Computed values

According to r2SCAN+U, BaMnCr2O8 [P-3m1] has a ΔHf of -2.19 eV atom⁻¹.

According to r2SCAN with spin–orbit coupling, C12H8N2O4S [C2/c, #15] has a VB spin splitting of 0.00 meV, a valence-band spin-splitting constant of 0.00 eV Å, a spin-splitting energy ΔE (CB) of 0.00 meV and a spin-splitting coefficient α for conduction electrons of 0.00 eV Å.

At the r2SCAN level, RhAg2Zn5 [I4/mmm] shows a ρλ along the worst axis of 18.2 ×10⁻¹⁶ Ω m².

According to r2SCAN+rVV10, SrCaIn2Br6 [R3, #146] has a magnitude of the Ca quadrupole coupling constant of 0.500 MHz and a highest-frequency Ca NQR line of 0.107 MHz.